Computed values

Crystal; Space group; Method; Result
tetragonal MnNiAl4; I4/mmm; SevenNet-0 (machine-learned potential); "G_VRH 36.83 GPa; polycrystalline Young's modulus (Hill) 100.7 GPa"
orthorhombic Al4PAs2Sb; Amm2; PBE; electron effective mass m* 0.14 m₀